| crystal | case | method | remark | reaction energy at infinite separation of the adsorbed species [eV] |
|---|---|---|---|---|
| *SiH2N(C(CH3)(NCH3))(CH3) → *Me-amd + *SiH2 over Ni(111) | Me-amd: N,N'-dimethylacetamidinate | optB88-vdW//rev-vdW-DF2 | not checked against measurements | 0.06 |